{"formula": "tetragonal CeRh2P2", "sg": "P4/nmm, no. 129", "case": "(100) surface plane, 4.1 Å thick film", "xc": "MS2", "density of states N(E) averaged over approximately EF ± 0.2 eV [states/eV per atom]": 0.987}